Compound, Symmetry, Functional, Result
defect chalcopyrite zinc selenogallate, "I-4, tetragonal", DFT-r2SCAN, centre of gravity of the occupied Se 4p states with respect to the top of the valence band -2.30 eV
Ba2RhAg, "P21/m, monoclinic", DFT-r2SCAN, L* value 75; a* (CIELAB colour) 2; colour coordinate b* -3; C* value in CIELAB color space 3